First-principles data

[r²SCAN] amorphous In-Ga-Zn-O (In:Ga:Zn = 3:2:1), Ga atom (bonded to 5 O at 1.87 to 2.07 Å), quenched, defect-free, sample ID 3 (remark: such values missed their lab check; a learned potential made the glass): gallium-71 quadrupolar coupling C_Q = 19.1 MHz, η (EFG) = 0.74
[DD-PBE0 on HSE06 geometries] hexagonal La2O3, Sn incorporated on the La sublattice, charge 0, spin 1/2, about C3v symmetry, nucleus: Sn with 4 O at 2.09 to 2.10 Å, part of the defect and with the most spin (remark: this charge is never the stable one; the isotropic part lacks core polarization): isotropic ¹¹⁹Sn hyperfine coupling constant A_iso = -13402 MHz, anisotropic part (A∥ − a)/2 of the ¹¹⁹Sn hyperfine interaction = -212 MHz
[rev-vdW-DF2] reaction Ir(EtCp)(chd)* → Ir(cyclo[CH2CHCHCHCHCH])(EtCp)* + H* on Ir(111) precovered with 5.0 O per nm², 1.61 nm² cell, chd: 1,3-cyclohexadiene: C-H separation at the saddle point for the dissociating bond = 1.56 Å, abs(ν_imag) at the TS, rigid slab = 419 cm⁻¹, net QTAIM charge on the adsorbate in the transition state = 0.63 e, ZPE correction to Ea,fwd = -0.13 eV
[ωB97M-V/SMD//B3LYP-D4 with 12 explicit outer waters] uncharged aqueous species [ScF2(OH)(H2O)3], oct., spin mult. 1: net intrinsic atomic orbital charge of the outer-sphere water molecules = 0.11 e
[r²SCAN] interstitial H in amorphous In-Ge oxide (In:Ge = 5:1) (remark: a learned potential made the glass; probably too shallow; leaves out levels buried in the valence band): inter-site standard deviation of the occupied Kohn-Sham eigenvalue of H, charge -1 = 0.16 eV
[r2SCAN on HSE06 geometries] BN [F-43m], interstitial H next to interstitial H, charge +1, spin 1/2, about C3v symmetry, nucleus: B with 2 H at 1.31 to 1.42 Å and 3 N at 1.50 to 1.51 Å, 1.31 Å from the atom with the most spin (remark: this charge is never the stable one): e²qQ/h for ¹¹B = 1.78 MHz, Voronoi spin population of the atom = 0.144 electrons
[r2SCAN on HSE06 geometries] monoclinic O2Zr [P21/c, #14], Mn incorporated on the Zr sublattice, charge +2, spin 1/2, about C1 symmetry, nucleus: O with 1 Mn at 2.00 Å and 3 Zr at 2.21 to 2.64 Å, 2.0 Å from the atom with the most spin (remark: the ground state is unsure; may be spin-contaminated; in a test radical the isotropic part was over 25% off the all-electron value): ¹⁷O isotropic hyperfine coupling constant = 13.1 MHz, ¹⁷O anisotropic HFCC A_aniso (A∥ = A_iso + 2A_aniso) = -11.7 MHz
[r²SCAN] Be [P63/mmc], in tension along [2-1-10], other stresses relaxed: transverse strain perpendicular to the loading direction and to [0001] at 1% tensile strain = -0.1 %, transverse strain perpendicular to the loading direction and to [0001] at 2.5% tensile strain = -0.3 %, transverse strain perpendicular to the loading direction and to [0001] at 5% tensile strain = -0.7 %, transverse strain perpendicular to the loading direction and to [0001] at 7.5% tensile strain = -1.2 %, transverse strain perpendicular to the loading direction and to [0001] at 10% tensile strain = -2.0 %, transverse strain perpendicular to the loading direction and to [0001] at 12.5% tensile strain = -3.1 %
[r2SCAN on HSE06 geometries] baddeleyite-type HfO2, Ca incorporated on the Hf sublattice paired with a missing O atom, charge +1, spin 1/2, on the O site with 3 Hf at a mean 2.08 Å, about C1 symmetry, nucleus: O with 4 Hf at 2.14 to 2.24 Å, 2.71 Å from the atom with the most spin (remark: this charge is never the stable one): nuclear quadrupole coupling constant of ¹⁷O = -0.83 MHz, Voronoi spin population of the atom = 0.022 electrons
[binary-encounter-Bethe (BEB) theory on G0W0 levels//ωB97X-D3(BJ)] gaseous BF3(OH2), name: aquatrifluoroboron (remark: not checked against measurements): total electron ionization cross section at 15 eV = 0.0214 Å², total electron ionization cross section at 20 eV = 0.920 Å², total electron ionization cross section at 30 eV = 3.19 Å², total electron ionization cross section at 50 eV = 5.73 Å², total electron ionization cross section at 70 eV = 6.83 Å², total electron ionization cross section at 100 eV = 7.34 Å²
[G0W0 from r2SCAN + r2SCAN relaxation energies] luzonite AlAs4Ga3, interstitial Si, ordered alloy (remark: a lower state may be missing; not converged with the cell's size; not checked against measurements): ε(+2/0) − Ev = 0.94 eV
[RPBE on r2SCAN geometries] MoP [P-6m2, #187], Fe incorporated on the P sublattice, rich limits from the elemental reference phases or the onset of spontaneous vacancy formation, neglecting secondary compound phases (remark: not checked against measurements): Fe impurity formation energy in the Mo-rich limit, referenced to bulk Fe = 1.67 eV, Fe impurity formation energy in the P-rich limit, referenced to bulk Fe = 2.92 eV
[HSE06] O interstitial near the amorphous Hf0.5Zr0.5O2/amorphous SiO2 interface, site in a-Hf0.5Zr0.5O2 at 5.8 Å from interface no. 2, bound to 2 O in the +2 state and to 1 Hf plus 2 Zr in the -2 state (remark: one site in one model; a metastable level; the glass itself may hold the carrier; its depth differs with its charge; this method missed its lab check; includes rebonding): optical (vertical) transition level ε_opt(+1→0) with respect to the valence band maximum of amorphous Hf0.5Zr0.5O2 = 2.71 eV, relaxation energy after the vertical transition from charge +1 to 0 = 1.78 eV, configuration-coordinate difference ΔQ between the +1 and 0 charge states = 13.8 amu^½ Å
[PBEsol on rescaled r2SCAN geometries] IrO2 [P42/mnm, #136], one He atom captured by the Ir monovacancy, He with 6 O in its coordination shell, energy to create the vacancy included, uptake from He gas, Ir removed to a pure Ir reservoir (remark: not checked against measurements): E_sol (no ZPE) = 4.04 eV, E_sol incl. r2SCAN ZPE = 4.13 eV
[PBEsol on r2SCAN geometries] B2Zr [P6/mmm, #191], Ga diffusion via vacancies, at a Zr lattice site with a paired Zr vacancy, rich limits bounded by the pure elements or by spontaneously forming vacancies, no competing compounds included (remark: the same calculation in r2SCAN missed its lab check; may not be converged with the cell's size; diffusion in real samples may be far faster): Ea for diffusion, equilibrium cv, Zr-rich = 10.20 eV, Ea for diffusion, equilibrium cv, B-rich = 6.95 eV
[DD-PBE0 on HSE06 geometries] rutile O2Sn, Nb incorporated on the Sn sublattice paired with Zn incorporated on the Sn sublattice, charge 0, spin 1/2, about Cs symmetry, nucleus: Sn with 6 O at 2.01 to 2.08 Å, 4.7 Å from the atom with the most spin (remark: the isotropic part lacks core polarization): isotropic ¹¹⁹Sn hyperfine coupling constant A_iso = 14.6 MHz, anisotropic part (A∥ − a)/2 of the ¹¹⁹Sn hyperfine interaction = 0.33 MHz
[transition-state theory on RPBE with r2SCAN+rVV10's prefactor] one adsorbed Ag atom on an Pt(100) substrate (remark: the same calculation in r2SCAN+rVV10 missed its lab check on barriers; the prefactor is assumed, and may be tenfold off): per-path rate constant for adatom exchange with a surface atom at 25 °C = 0.13 s⁻¹, per-path rate constant for adatom exchange with a surface atom at 100 °C = 60 s⁻¹, per-path rate constant for adatom exchange with a surface atom at 250 °C = 66000 s⁻¹, per-path rate constant for adatom exchange with a surface atom at 400 °C = 3.2e+06 s⁻¹
[HSE06] cubic SZn, Au incorporated on the Zn sublattice, minimum-energy configuration at every charge state (remark: the spin is unsure; not checked against measurements): lowest eigenvalue of the elastic dipole tensor in charge state +1, with the Fermi level at the VBM (positive for lattice expansion) = 1.4 eV, middle eigenvalue of the elastic dipole tensor, charge state +1, EF at the valence band maximum (positive for lattice expansion) = 1.9 eV, maximum eigenvalue of the elastic dipole tensor Pij for q = +1 and EF = E_VBM (positive = expansive) = 7.2 eV
[r²SCAN] 4H-CSi [P63mc, #186], Al incorporated on the C sublattice, 4H structure, charge state -1, at the carbon site coordinated by 4 silicon atoms at 1.89 Å (remark: such values missed their lab check; metastable, as the same atoms form a lower defect): carbon 1s initial-state chemical shift in binding energy, referenced to the perfect lattice and averaged over the 9 atoms in the lower-valued of 2 distinct sets lying 3.2 Å from the centre of the defect = -0.41 eV, initial-state C 1s core-level binding energy shift relative to the pristine crystal for an atom 3.2 Å from the defect center (higher value of 2 inequivalent site types at that distance) = -0.35 eV
[transition-state theory on r2SCAN+rVV10] amorphous phase of TiO2, one N2 molecule (remark: not checked against measurements; a learned potential made the glass; uncertain by an order of magnitude or more; a real film may be far more permeable; in some cells the gas only turns or shifts at the saddle, or the barrier is only a lower bound for its path, or a lower path may be missing, or one of the path's saddles is unconfirmed, so the barrier may be too low): 5-cell median of log₁₀ permeability at 25 °C in the dilute limit, with permeability in mol·m/(m²·s·Pa) = -84.0, 5-cell median of log₁₀ permeability at 200 °C in the dilute limit, with permeability in mol·m/(m²·s·Pa) = -58.9, 5-cell median of log₁₀ permeability at 400 °C in the dilute limit, with permeability in mol·m/(m²·s·Pa) = -46.1
[r²SCAN] a-InZnO (In:Zn = 1:1), O atom (bonded to 2 In and 1 Zn; 3.36 Å from the defect) at interstitial H (charge -1; as H on metal; nearest metals Zn at 1.6 Å, In at 2.0 Å, Zn at 2.4 Å, Zn at 2.7 Å and Zn at 3.1 Å) (remark: such values missed their lab check; a learned potential made the glass; usually not the lowest form at this charge; includes a lasting rearrangement of the glass): ¹⁷O quadrupole coupling C_Q (eQV_zz/h) = 5.39 MHz, η (EFG) = 0.38
[PBE0-D3(BJ)//ωB97X-D3(BJ)] the gas-phase dissociative electron attachment e⁻ + VCl3(OSiMe3) → VCl2(OSiMe3)⁻ + Cl (remark: not checked against measurements): thermochemical threshold Eth(0 K) = 1.02 eV
[LAK on r2SCAN geometries] amorphous In-Ga-Zn oxide (In:Ga:Zn = 3:1:2), Ga atom (neighbours O at 1.86, 1.91, 1.98 and 2.13 Å; H at 1.66 Å; nearest metal Zn at 3.15 Å; 1.66 Å from the defect) at an O vacancy holding two H (charge 0; as two H on metals; the missing O was bonded to 2 In, 1 Ga and 1 Zn; nearest metals In at 2.0 Å, In at 2.2 Å, Ga at 2.3 Å, Zn at 2.8 Å and Ga at 3.3 Å) (remark: such values missed their lab check; a learned potential made the glass; includes a lasting rearrangement of the glass): gallium-71 quadrupolar coupling C_Q = 13.4 MHz, η (EFG) = 0.58
[harmonic transition-state theory on optB88-vdW//rev-vdW-DF2] the reaction Rh(CH2CHCH2)(CO)2* → Rh(CO)2* + CH2CHCH2* on Si-terminated MnP-type RhSi(011) (axes b < a < c) precovered with 12.6 H per nm², 1.58 nm² cell (remark: the same calculation in rev-vdW-DF2 missed its lab check on clean surfaces' barriers; the layer rearranges into a higher form than its reference, and a lower one may exist; the surface itself rearranges; only an estimate, as no saddle converged; may be too fast, as any rise to the separated fragments isn't counted): decadic logarithm of the forward rate coefficient in s⁻¹ at 200 °C = 10.0, decadic logarithm of the forward rate coefficient in s⁻¹ at 300 °C = 10.7, decadic logarithm of the forward rate coefficient in s⁻¹ at 400 °C = 11.3